DFT results

HgHfCl6 (space group R-3) | r2SCAN+rVV10 | calculated least direct gap: 2.58 eV | calculated band gap with spin-orbit coupling: 2.56 eV
ErTmO2(CN2) (space group P3m1) | hybrid DFT (HSE06) (remark: 4f levels left out) | calculated least direct gap: 5.25 eV
KGaHfCl6 (space group P-31c) | hybrid DFT (HSE06) | calculated least direct gap: 4.12 eV | calculated band gap with spin-orbit coupling: 3.93 eV | calculated least direct gap with spin-orbit coupling: 4.08 eV
Rb$_2$LaUTe$_4$ (space group P2/m) | hybrid DFT (HSE06) | calculated least direct gap: 1.25 eV
C$_{12}$H$_{18}$N$_4$Se$_2$ (space group C2/c) | hybrid DFT (HSE06) | calculated least direct gap: 4.19 eV | calculated band gap with spin-orbit coupling: 3.91 eV
FrBrCl$_2$ (space group R-3m) | r2SCAN+rVV10 | calculated least direct gap: 2.90 eV | calculated band gap with spin-orbit coupling: 2.64 eV | calculated least direct gap with spin-orbit coupling: 2.84 eV
MgCr$_2$O$_6$ (space group C2/m) | hybrid DFT (HSE06) | calculated least direct gap: 3.04 eV
Ba$_2$LuCrO$_6$ (space group Fm-3m) | hybrid DFT (HSE06) | calculated least direct gap: 1.81 eV
K$_3$NbF$_8$ (space group P6$_3$mc) | hybrid DFT (HSE06) | calculated least direct gap: 4.90 eV | calculated band gap with spin-orbit coupling: 4.88 eV
Rb$_3$TcO$_3$ (space group Cmcm) | hybrid DFT (HSE06) | calculated least direct gap: 3.09 eV
Tl$_3$PmBi$_2$S$_6$ (space group C2/m) | hybrid DFT (HSE06) (remark: 4f levels left out) | calculated least direct gap: 1.96 eV
MgHg$_4$Te$_5$ (space group I-4m2) | GW (G₀W₀@HSE06) | calculated least direct gap: 0.66 eV | quasiparticle weight at valence top: 0.74 | quasiparticle weight at conduction bottom: 0.76
KSr$_2$Ta$_3$O$_{10}$ (space group P4/mmm) | hybrid DFT (HSE06) | calculated least direct gap: 3.91 eV | calculated band gap with spin-orbit coupling: 3.55 eV | calculated least direct gap with spin-orbit coupling: 3.84 eV
PtSeS (space group R-3m) | hybrid DFT (HSE06) | calculated least direct gap: 1.41 eV | calculated band gap with spin-orbit coupling: 0.78 eV | calculated least direct gap with spin-orbit coupling: 1.44 eV
Rb2NaGaAs2 (space group Ibam) | hybrid DFT (HSE06) | calculated least direct gap: 1.62 eV | calculated band gap with spin-orbit coupling: 1.56 eV
SrNb(PO$_4$)$_2$ (space group C2/m) | hybrid DFT (HSE06) | calculated least direct gap: 2.41 eV
Cs$_2$KNp$_3$S$_8$ (space group R3m) | hybrid DFT (HSE06) | calculated least direct gap: 1.35 eV
barium hexafluoroiridate(IV) (BaIrF$_6$) (space group R-3) | hybrid DFT (HSE06) | calculated least direct gap: 2.24 eV
Sr$_2$YPdO$_6$ (space group P2$_1$/c) | hybrid DFT (HSE06) | calculated least direct gap: 0.71 eV
PbBiBS4 (space group P21) | hybrid DFT (HSE06) | calculated least direct gap: 2.82 eV | calculated band gap with spin-orbit coupling: 2.14 eV | calculated least direct gap with spin-orbit coupling: 2.26 eV
Cs$_3$VO$_3$Se (space group P2$_1$/m) | hybrid DFT (HSE06) | calculated least direct gap: 3.99 eV | calculated band gap with spin-orbit coupling: 3.96 eV
Bi$_3$AsS$_6$ (space group P2$_1$/m) | hybrid DFT (HSE06) | calculated least direct gap: 1.18 eV | calculated band gap with spin-orbit coupling: 0.96 eV | calculated least direct gap with spin-orbit coupling: 1.04 eV
C$_6$H$_6$ClO$_2$PSn (space group P-1) | hybrid DFT (HSE06) | calculated least direct gap: 4.64 eV | calculated band gap with spin-orbit coupling: 4.55 eV | calculated least direct gap with spin-orbit coupling: 4.64 eV
CsK2InP2 (space group Ibam) | hybrid DFT (HSE06) | calculated least direct gap: 1.40 eV | calculated band gap with spin-orbit coupling: 1.41 eV